{"compound": "Zr2Ni2GeSb (110)", "space_group": "I-42d", "system": "6.3 Å film", "method": "r2SCAN+rVV10", "work function φ [eV]": 4.20}
{"compound": "Mg8Ga", "space_group": "I4/mmm", "system": "(001) surface, 6.6 Å film", "method": "r²SCAN", "work function φ [eV]": 3.52}